DFT results

Nb3C2 in R-3c, neutral niobium-site vacancy (V_Nb), 40-atom cell; HISS; density of states within about 0.4 eV of the Fermi level: 0.302 states/eV per atom
La2RhAu3Zn4 in P-4m2, neutral zinc antisite on the gold site (Zn_Au) (4-fold site), 30-atom cell; r2SCAN+SOC; density of states within about 0.4 eV of the Fermi level: 0.570 states/eV per atom
TiNbCo5Al in P4/mmm, vanadium-on-titanium substitution, 1 in 4; r2SCAN+rVV10; density of states within about 0.4 eV of the Fermi level: 0.512 states/eV per atom; spin polarisation near the Fermi level: -3.17 %; net spin moment of the cell: 4.16 μB; largest spin moment on one atom: 1.269 μB
Ca2Pt4CuSi3 in P-4m2, neutral copper antisite on the silicon site (Cu_Si) (4-fold site), 30-atom cell; DFT-HSE06; density of states within about 0.4 eV of the Fermi level: 0.379 states/eV per atom
Li2SrAg2P2 in R-3m, S substituting for P, 1 in 8; DFT-r2SCAN; density of states within about 0.4 eV of the Fermi level: 0.137 states/eV per atom
SrPd2Ga5 in Immm; rMS-RPBEl; density of states within about 0.4 eV of the Fermi level: 0.310 states/eV per atom
ScPd14Ag in P4/mmm, neutral scandium antisite on the palladium site (Sc_Pd) (site 3 of 5), 32-atom cell; DFT-PBEsol; density of states within about 0.4 eV of the Fermi level: 1.050 states/eV per atom
La2Pd5Si2 in P4/mmm, neutral palladium antisite on the lanthanum site (Pd_La) (12-fold site), 36-atom cell; DFT-HSE06; density of states within about 0.4 eV of the Fermi level: 0.417 states/eV per atom
Hf2AlN in R-3m; DFT-PBEsol; density of states within about 0.4 eV of the Fermi level: 0.340 states/eV per atom
Ta2W6NbMo in Amm2; DFT-PBEsol; density of states within about 0.4 eV of the Fermi level: 0.470 states/eV per atom; shear modulus (Hill average): 123.7 GPa; Young's modulus (Hill average): 323.7 GPa; highest zone-centre vibration of the computed cell: 271.8 cm⁻¹; energy of mixing from TaW3Mo and TaW3Nb in the Fmm2 structure: -15.87 meV/atom; Poisson's ratio (Hill average): 0.308
NbRu5NiAl5 in I-4m2, neutral aluminum-site vacancy (V_Al) (site 3 of 3), 24-atom cell; DFT-HSE06; density of states within about 0.4 eV of the Fermi level: 0.406 states/eV per atom
half-Heusler MgCuSb in F-43m; DFT (LDA); density of states within about 0.4 eV of the Fermi level: 0.154 states/eV per atom
HfZrN2 in P-6m2, tungsten-on-hafnium substitution (W_Hf), 1 in 9; DFT-r2SCAN; density of states within about 0.4 eV of the Fermi level: 0.271 states/eV per atom
Mg2AuIn in P4/mmm, neutral magnesium-site vacancy (V_Mg), 32-atom cell; DFT-HSE06; density of states within about 0.4 eV of the Fermi level: 0.299 states/eV per atom
CaMg14Zr in P-6m2; HSE12s; density of states within about 0.4 eV of the Fermi level: 0.472 states/eV per atom
HfTi7C4N4 in R3m; DFT-PBEsol; density of states within about 0.4 eV of the Fermi level: 0.290 states/eV per atom